Simulation summary

Q: What does a learned potential give for tetragonal Zr5FeSn2 in I4/mcm (pair: Fe Sn)?
A: The energy cost of the most favorable two-atom site exchange (ML potential) is 0.57 eV and the ML-potential energy of the most stable other small-cell ordering relative to this one is 47 meV atom⁻¹.

Task: estimate the a learned potential result for cubic Li2NiSi in F-43m (pair: Li Ni).
Answer: energy cost of the most favorable two-atom site exchange (ML potential) -0.28 eV and ML-potential energy of the most stable other small-cell ordering relative to this one -40 meV atom⁻¹